We ran LDA on r2SCAN+rVV10 geometries on an antipolar Pbca Hf₀.₅Zr₀.₅O₂ (100) slab in vacuum (2 cation layers) (hkl relative to a 10.0 Å × 5.2 Å × 5.1 Å cell, alternating Hf and Zr cation planes, unpassivated) (remark: not checked against measurements) and found that its surface energy σ (mean of both faces) is 1.88 J m⁻², its E_rel (reference: bulk monoclinic P21/c) is 1586.5 meV per cation, its E(parent bulk) − E(monoclinic P21/c bulk) is 26.8 meV per cation and its vacuum-level difference ΔE_vac between the two sides (absolute value) is 0.00 eV.

When an antipolar Pbca HfO₂ (210) slab in vacuum (8 cation layers) (indices in the a, b, c = 10.0, 5.2, 5.0 Å setting, adsorbate-free) is calculated with PBEsol on r2SCAN+rVV10 geometries (remark: not checked against measurements), the surface energy σ (mean of both faces) is 1.66 J m⁻², the E_rel (reference: bulk monoclinic P21/c) is 514.4 meV per cation, the E(parent bulk) − E(monoclinic P21/c bulk) is 42.3 meV per cation and the vacuum-level difference ΔE_vac between the two sides (absolute value) is 0.00 eV.

We ran r2SCAN on r2SCAN+rVV10 geometries on an unsupported (1̄01) nanosheet comprising 8 cationic layers of m-ZrO₂ (P21/c) (surface substitution 3 O → 2 N, coverage 1 per 35 Å² on each side) (remark: not checked against measurements) and found that its surface energy σ (mean of both faces, relative to the crystal and free NH3 and H2O at 0 K) is 3.49 J m⁻², its energy with respect to the bulk monoclinic (P21/c) phase and isolated NH₃ and H₂O molecules at 0 K is 963.0 meV per cation, its substitution energy relative to the bare film per 3 O replaced with 2 N, with NH₃ as reactant and H₂O as product (negative if favourable) is 4.468 eV and its vacuum-level difference ΔE_vac between the two sides (absolute value) is 0.00 eV.